DFT results

## Si(001)–Al2O3 interface, Si atom (bonded to 1 H at 1.54 Å, 1 O at 1.70 Å and 2 Si at 2.31 to 2.35 Å; bonded to the added H; 0.7 Å into the Si from the interface) at interstitial H (charge -1; 0.9 Å into the Si from the interface) in a stack
DFT-HSE06 results
remark: one small model of the interface
intrinsic-atomic-orbital (IAO) charge of Si (ground state): 0.70 e

## amorphous In-Zn-O with In:Zn = 5:1, O atom (bonded to 4 In; 3.52 Å from the defect) at an O vacancy with one H 2.1 Å away (charge -1; as H on metal; the missing O was bonded to 3 In; the metals nearest to the vacant site are In at 1.7 Å, In at 1.8 Å, In at 2.2 Å, In at 3.6 Å and In at 3.9 Å)
DFT-r2SCAN results
remark: such values missed their lab check; a learned potential made the glass; the structure isn't a minimum in HSE06; metals trap two of the electrons, and in HSE06 such forms are almost never as stable as charge +1
quadrupole coupling C_Q of ¹⁷O: 1.68 MHz
field-gradient asymmetry η: 0.51

## wurtzite GaN [P63mc], Ca on Ga's site next to Mg on Ga's site, charge -1, spin 1/2, about Cs symmetry, nucleus: N with 4 Ga at 1.93 to 1.97 Å, 2.9 Å from the atom with the most spin, mean of 2 alike
DFT-HSE06 results
isotropic ¹⁴N hyperfine coupling a: 4.31 MHz
axial ¹⁴N hyperfine coupling b (A∥ = a + 2b): 2.69 MHz
quadrupole coupling eQVzz/h of ¹⁴N: 0.22 MHz
field-gradient asymmetry η: 0.10
net spin on the atom (in its Voronoi cell): 0.047 electrons
net s spin on the atom (in its PAW sphere): 0.002 electrons

## interstitial O near the interface of amorphous Al2O3 on amorphous InGa3Zn2O8, 2.2 Å into the amorphous InGa3Zn2O8 from interface 1, bonded to 1 Al + 1 In + 1 Zn at charge +2, bonded to 2 Al + 1 Ga + 1 Zn at charge -2
DFT-HSE06 results
remark: one site in one model; includes a wider rearrangement of the stack; the defect moves or rebonds away from this site; not converged with the cell's size; this method missed its lab check
effective correlation energy U (charge +1): -0.03 eV

## clean wurtzite ZnO(10-10) slab, ordered monolayer of the thiol C11H24S (R-SH → RS* + H*, R = undecyl, H* on a surface anion), Γ = 2.98 molecules nm⁻², 1/cell
r2SCAN+rVV10 on rev-vdW-DF2 geometries results
remark: this kind of calculation missed its lab check; such changes were mostly too negative
change in work function on coating (the step in the vacuum level, with no band bending): -1.11 eV

## fluorinated monoclinic HfO2(-111), with 18.3 F per nm², reaction Hf(OH)4* → Hf vacancy + Hf(OH)4(g) at a top Hf atom (originally bonded to 6 F; already out on the surface, 6.3 Å from its lattice site), in a rebuilt form of the surface, 1.31 nm² cell
r2SCAN+rVV10 results
remark: not checked against measurements; a state is an ion pair, not a neutral adsorbed molecule; a state may be metastable; includes a rearrangement of the surface; the surface has many rebuilt forms, and lower ones may exist; the surface is metastable, as it has a lower form
desorption energy of the etch product: 4.20 eV

## reconstructed variant of F-bearing amorphous Al2O3, one impact of a neutral 50 eV Ar atom, perpendicular incidence, target point 0.1 Å from the highest Al, line 0.84 Å from F lying 1.3 Å above the top and 0.10 Å from Al lying at the top, substrate at 0 K, depth zero at the host's highest atom and negative above it
r2SCAN molecular dynamics results
remark: one trajectory, not a mean; a learned potential made the glass
kinetic energy of the projectile (at 36.5 fs): 4.19 eV
kinetic energy of the projectile (at 51.8 fs): 3.13 eV
kinetic energy of the projectile (at 70.7 fs): 1.44 eV
kinetic energy of the projectile (at 116 fs): 1.77 eV
kinetic energy of the projectile (at 138 fs): 1.75 eV

## the reaction RhO(chd)* → RhO* + chd* on Rh(100), chd: 1,3-cyclohexadiene
harmonic transition-state theory on rev-vdW-DF2 results
remark: this method missed its lab check on barriers
log10 of the forward rate constant in s⁻¹ (200 °C): 7.8
log10 of the forward rate constant in s⁻¹ (300 °C): 8.6
log10 of the forward rate constant in s⁻¹ (400 °C): 9.2
log10 of the backward rate constant in s⁻¹ (300 °C, per site at unit coverages): 8.2

## cassiterite (SnO2), pair made of substitutional F on the O site and substitutional N on the O site, charge +1, spin 1/2, about C2v symmetry, nucleus: O with 3 Sn at 2.05 to 2.07 Å, 3.43 Å from the atom with the most spin, mean of 2 alike
PBEsol on HSE06 geometries results
isotropic ¹⁷O hyperfine coupling a: 0.57 MHz
axial ¹⁷O hyperfine coupling b (A∥ = a + 2b): -0.71 MHz
quadrupole coupling eQVzz/h of ¹⁷O: 6.42 MHz
net spin on the atom (in its Voronoi cell): 0.003 electrons

## neutral complex [Ti(C6H6O7)(OH)(H2O)2] in water, distorted octahedral, doublet, ligand bound by 1 alcohol OH and 2 carboxyl O, protonated at carboxyl O and coordinated alcohol O; ligand, in any protonation state: citrate
B3LYP-D4/C-PCM with no outer waters results
O-H bond length of the most positive H: 0.971 Å
zero-point energy: 503.0 kJ/mol
coordination number of Ti: 6

## TiN [Fm-3m, No. 225], Os in an interstitial position
PBEsol on r2SCAN geometries results
remark: not checked against measurements
solution energy (against bulk Os): 11.05 eV

## β-Si3N4(0001) (NH2: 6.0 nm⁻², NH: 6.0 nm⁻²), band of the umbrella of CH3 bonded to N (4 modes per cell) at the reacting site before the step N-Hf(NH2)(NMe2)2* + NH3 → N-Hf(NH2)2(NMe2)* + HNMe2 (earlier: Hf(NMe2)4 binds at N-H and loses NMe2 as HNMe2, then NH3 replaces the grafted group's NMe2 with NH2, releasing HNMe2), 1.5 nm² supercell
r2SCAN+rVV10 results
remark: such values missed their lab check in r2SCAN+rVV10
harmonic wavenumber of the band's lowest mode: 1414 cm-1
harmonic wavenumber of the band's highest mode: 1448 cm-1

## GaSb [F-43m, No. 216], tensile loading in the [210] direction, uniaxial stress state
DFT-r2SCAN results
stiffness of the softest long-wavelength acoustic wave (at 20% tensile strain): 3.6 GPa

## Si3Ge (P-4m2) with Bi on 1.04% of the Si sites (3.8×10²⁰ cm⁻³), ordered alloy, periodic array of neutral dopants, site beside 2 Si and 2 Ge, at the undoped r2SCAN lattice, site symmetry mm2, no spin-orbit coupling
LAK on r2SCAN geometries results
remark: the same calculation in HSE06 missed its lab check; another form is close in energy, and other methods may prefer it; the sampled k-points may miss some valleys
Fermi level above the valence band edge: 1.159 eV
optical effective mass of the electrons: 0.463 m_e
unscreened plasma energy: 1.06 eV

## Ti on Ga's site near the interface of amorphous Al2O3 on β-Ga2O3(-201), distance into β-Ga2O3 from interface 1: 2.3 Å
HISS results
remark: one site in one model; shallow levels aren't counted
stable charge with the Fermi level at the VBM of β-Ga2O3: 1 e
stable charge with the Fermi level at the CBM of β-Ga2O3: 0.00 e

## SiO2(101) (α-cristobalite, 4.9 single silanols/nm²), reaction O-H* + Ta(NtBu)(NMe2)3 → O-Ta(NtBu)(NMe2)2* + HNMe2 (first ligand exchange), 1.63 nm² surface cell
transition-state theory on HSE06-D3(BJ)//r2SCAN+rVV10 results
remark: r2SCAN+rVV10 missed its lab check on barriers; a barrierless path may exist; a lower path may exist
log10 of the rate constant of crossing the barrier in s⁻¹ (from the adsorbed state, 100 °C): 11.3
log10 of the rate constant of crossing the barrier in s⁻¹ (from the adsorbed state, 200 °C): 11.5
log10 of the rate constant of crossing the barrier in s⁻¹ (from the adsorbed state, 300 °C): 11.7
log10 of the rate constant of crossing the barrier in s⁻¹ (from the adsorbed state, 400 °C): 11.8

## anatase TiO2:Si (I41/amd) with Si_Ti on 6.25% of Ti sites, 1.8×10²¹ cm⁻³, periodic charge-neutral doping, pristine r2SCAN lattice constants, SOC not included
LAK on r2SCAN geometries results
remark: not checked against measurements
shift on doping of the lowest level into which the valence band edge splits: -0.037 eV
spectral weight of the lowest level into which the valence band edge splits: 54 %
shift on doping of the second-lowest level into which the valence band edge splits: 0.216 eV
spectral weight of the second-lowest level into which the valence band edge splits: 41 %

## β-Ga2O3 [C2/m], Pd on Ga's site, octahedral Ga site, charge +1, no free-carrier scattering, averaged over directions
PBEsol (partly with r2SCAN force constants) + T-matrix and Boltzmann transport results
remark: the same calculation in r2SCAN missed its lab check on dopants that give free carriers; the defect's scattering is probably a little low
lattice thermal conductivity at 300 K (1e17 defects/cm³): 17.0 W/(m K)
lattice thermal conductivity at 300 K (1e18 defects/cm³): 17.0 W/(m K)
lattice thermal conductivity at 300 K (1e19 defects/cm³): 16.9 W/(m K)
lattice thermal conductivity at 300 K (1e20 defects/cm³): 16.0 W/(m K)
lattice thermal conductivity at 300 K (1e21 defects/cm³): 11.7 W/(m K)

## amorphous Ga-Zn-O with Ga:Zn = 1:5, Zn atom (bonded to 4 O; 3.95 Å from the defect) at an O vacancy holding two H (charge +2; as one H on metal and a hydroxyl; the missing O was bonded to 1 Ga and 3 Zn; nearest metals Ga at 1.7 Å, Zn at 2.1 Å, Zn at 2.1 Å, Zn at 2.3 Å and Zn at 3.4 Å)
DFT-r2SCAN results
remark: such values missed their lab check; a learned potential made the glass
quadrupole coupling C_Q of ⁶⁷Zn: -20.8 MHz
field-gradient asymmetry η: 0.62

## H out-diffusion at the Si/Ti-terminated (131) face of C54-type TiSi2, axes a < b < c, 1.4 H atoms/nm², from its most stable site 2.15 to 4.3 Å deep to that up to 2.15 Å deep
rev-vdW-DF2 results
remark: not checked against measurements
overall barrier (without zero-point energy): 0.34 eV
zero-point correction to the barrier: -0.08 eV
rate prefactor (300 °C): 1.1e+13 s⁻¹

## NbSi2 [P6222], Pt migration by the vacancy mechanism, on Si's site, paired with a vacancy of Si
PBEsol on r2SCAN geometries results
remark: not checked against measurements; activation energies built on it missed their lab check
migration barrier (along [001]): 0.91 eV
upper bound on the migration barrier (in all three dimensions): 1.07 eV
top of the highest hop in which the guest moves (above the lowest guest-vacancy pair): 0.79 eV

## Ir(111) surface step CH3CH(CH3)OH(a) → CH3C(CH3)OH(a) + H(a) (1.9 MeCp/nm² preadsorbed), 1.61 nm² surface supercell
RPBE//rev-vdW-DF2 results
remark: any barrier to entering the layer is left out
energy of the transition state relative to the gas-phase reactant: 1.39 eV

## HfO2 (amorphous, surface OH: 6.7 nm⁻²), band of the Mo-O stretch of O bonded to Mo (one mode per cell) at the reacting site after the step O-H* + MoO2Cl2 → O-MoO2Cl* + HCl, 1.2 nm² supercell
rev-vdW-DF2 results
remark: one small patch, and a learned potential made the glass; the product may have lower forms
mean length of the stretching bonds: 1.692 Å

## interstitial oxygen near the interface of an Al2O3 layer on As-terminated In0.5Ga0.5As(001), 8.6 Å into the In0.5Ga0.5As from interface 1, the upper As-terminated (001) face of In0.5Ga0.5As against Al2O3, bonded to 1 As + 1 Ga at charge 0, bonded to 2 Ga + 2 In at charge -2, Fermi level at the VBM of In0.5Ga0.5As, against O2 molecules
DFT-r2SCAN results
remark: one site in one model; its depth differs with its charge; not checked against measurements
formation energy (charge -2): 0.29 eV